Computed values

At the HSE06 ΔSCF on r2SCAN+rVV10 geometries level, a Si atom (in C3H9Si; bonded to 3 C, and to O of the surface) of the adsorbed product of the step O-H* + SiMe3(NMe2) → O-SiMe3* + HNMe2 on dehydrated amorphous SiO₂ with strained, exposed Si sites and 1.4 free OH/nm² (θ = 0.69 nm⁻²) (remark: not checked against measurements; one small patch, and a learned potential made the glass; the surface is metastable, as it has a lower form; the product may have lower forms) shows a Si 2p3/2 core-electron binding energy shift (ΔCEBE) from Si attached to N and 3 C in an isolated Me3SiNMe2 molecule of 0.48 eV.

According to PBEsol ΔSCF on r2SCAN+rVV10 geometries, a Si atom (in Cl5Si2; bonded to 3 Cl and Si) of the adsorbed product of the step O-H* + Si2Cl6 → O-Si(SiCl3)Cl2* + HCl (SiCl3 = trichlorosilyl) on hydroxylated α-Al₂O₃(0001) surface with 15.3 bridging OH groups per nm² (θ = 0.73 nm⁻²) (remark: not checked against measurements; the product may have lower forms) has a chemical shift ΔEb of the silicon 2p3/2 binding energy relative to silicon bonded to 3 chlorine atoms and to silicon in Si₂Cl₆ vapour of -3.18 eV.

At the PBEsol ΔSCF on r2SCAN+rVV10 geometries level, a Si atom (bonded to C and 3 Cl) of intact adsorbed Si(nPr)Cl3 on Ru(0001)-p(2×2)-O (θ = 1/4, hcp sites) (θ = 0.99 nm⁻²) (remark: not checked against measurements; at best metastable, as a reacted form is lower) shows a core-level Si 2p3/2 binding-energy shift (relative to Si bonded to C and 3 Cl in gaseous Si(nPr)Cl3, after adding the adsorbate-free surface's work function) of -0.95 eV.